With LDA, we obtain for H2SeSr2 (I4/mmm) a calculated energy gap of 2.15 eV.